Calculations on Pt2AuSb2Te4 in P-3m1 with r²SCAN+rVV10 yield a net magnetic moment of 0.00 μB/atom.

Calculations on breithauptite (nickel monoantimonide) in P6_3/mmc with revTPSS yield a net magnetic moment of 0.00 μB/atom.